PET-OMat-S (machine-learned potential) predicts that ZrAuIn (P6<sub>3</sub>mc) has an E<sub>form</sub> of -0.4 eV atom⁻¹.
DFT-HSE06 gives Pd2Si (Immm) a computed energy band gap of 0.0 eV. Experimentally, Pd2Si (P-62m) has a band gap of 0 eV (a metal, no gap).